DFT results

At the DFT-LDA level, orthorhombic ordered Zr0.5Ti0.5O2 (No. 65) (+3% axial strain along [001] at fixed cross-section) shows an energy relative to the unstrained cell of 14.33 meV/atom and a uniaxial stress, positive in tension of 13.41 GPa.

At the revTPSS level, α-germanium selenide (remark: doubtful: it includes the strain energy of another functional's geometry) shows an energy of formation of -0.3 eV/atom. As measured, it has a formation enthalpy of -50.3 kJ/mol (298.15 K, fluorine combustion calorimetry).

At the CHGNet 0.3.0 (machine-learned potential) level, B2 RuAl (Pm-3m) (+3% biaxial strain in the (001) plane) (remark: without LO-TO splitting) shows a top optical phonon of 154 cm-1.

At the DFT (PBEsol) level, cubic LuRh2Mn (No. 225) shows an elastic Debye temperature of 296.3 K.

According to DFT (PBEsol), bct silicon (No. 139) has a bulk modulus of 84 GPa. In the lab, Si (cubic) shows a bulk modulus of 97.8 GPa (single crystal, 293 K, from single-crystal elastic constants).

At the PBE+U level, monoclinic CoNaAs3O9 (No. 9) shows a largest spin moment on one atom of 2.750 μB.

According to PET-OMat-S (machine-learned potential), orthorhombic PbGe9 (No. 44) has a shear modulus (Hill average) of 33.78 GPa, a Young's modulus (Hill average) of 82.90 GPa, a Poisson's ratio (Hill average) of 0.227, a longitudinal speed of sound in a polycrystal of 4.146 km/s, a transverse speed of sound in a polycrystal of 2.464 km/s and an elastic Debye temperature of 275.3 K.

According to DFT (PBEsol), La2FeAlO6 (Fm-3m) (at 2.5 GPa) has a net moment of 0.1 μB/atom.